First-principles data

crystal & symmetry & method & E_f [eV atom⁻¹] \\
\hline
ordered Si3I3.5Br3.5 & P1 & r2SCAN+D4 & -0.56 \\